Computed values

Within r2SCAN, the fcc Ir(111)/hcp Ru(0001) (7 atomic layers)/fcc Ir(111) stack (listed from the bottom up, strained by up to 0.4%, close-packed rows parallel, the two leads twinned) (remark: an idealized interface) is found to have an interlayer spacing (between the lower Ir and the Ru) of 2.17 Å and a shortest Ir-Ru distance (between the lower Ir and the Ru) of 2.68 Å.